First-principles data

We ran GGA-PBEsol on Ru at the Σ11 STGB (boundary plane (332), tilt axis [11̄0]) in fcc Cu (segregant areal density 0.83 nm^-2) (remark: the same calculation in r2SCAN missed its lab check) and found that its segregation energy from its most stable site in bulk Cu (negative if bound) (most stable site) is -0.06 eV.
We ran GGA-PBEsol on H transport along the coincidence interface of Cu(111) with β-Si₃N₄(0001) (9:1 coincidence cell, rotation angle 0°, Si₃N₄ strained by -0.3% and -0.3%) (remark: the same calculation in r2SCAN missed its lab check; an idealized interface) and found that its segregation energy from its most stable site in bulk Cu (negative if bound) is -0.38 eV.
When Ti diffusion along the Cu(111)/Ru(0001) coincidence interface (13:12 surface unit cells, twist angle 16.1°, in-plane strain in Ru of -2.7% and -2.7%) is calculated with r²SCAN (remark: this method missed its lab check; an idealized interface), the segregation energy from its most stable site in bulk Cu (negative if bound) is -0.99 eV.
We ran r²SCAN on B diffusion along the coincidence interface of Cu(111) with bcc Ta(110) (matched at 14:10 surface cells, rotated by 10.2°, Ta strained by 3.1% and -2.7%) (remark: this method missed its lab check; an idealized interface) and found that its segregation energy from its most stable site in bulk Cu (negative if bound) is -1.87 eV.
When In diffusion along the coincidence interface of Cu(111) with Ti-terminated TiN(111) (matched at 4:3 surface cells, rotated by 30°, TiN strained by -2.4% and -2.4%) is calculated with GGA-PBEsol (remark: the same calculation in r2SCAN missed its lab check; an idealized interface; may depend on the cell's width), the segregation energy from its most stable site in bulk Cu (negative if bound) is -0.18 eV.